DFT results

With HSE06, we obtain for Ti-site vanadium in tetragonal O₃SrTi in I4/mcm (charge -1, spin 1, about C1 symmetry, nucleus: V with 6 O at 1.96 to 2.03 Å, part of the defect and with the most spin) (remark: transition-metal guests' couplings missed their lab check; some of the distortion may be the host's own; the orbital term is left out, and may be large) a principal ⁵¹V hyperfine value (smallest in size) of -25.9 MHz, a principal ⁵¹V hyperfine value (middle in size) of -172 MHz, a principal ⁵¹V hyperfine value (largest in size) of -177 MHz and a core-polarization part of the isotropic ⁵¹V hyperfine coupling of -225 MHz.